Crystal; Space group; System; Theory; Theoretical band gap [eV]
CsLiTeO4; I-4; (100) surface, 9.1 Å film; PBE; 2.64
orthorhombic Au2O3(010) slab; Fdd2; 12.8 Å slab; PBE+D3; 0.29